{"formula": "ZrVSe4", "sg": "P2/m", "xc": "rev-vdW-DF2", "energy of formation [eV per atom]": -0.98}
{"formula": "IrNi6Cu5", "sg": "No. 71", "xc": "TM", "remark": "doubtful: it includes the strain energy of another functional's geometry", "energy of formation [eV per atom]": 0.05}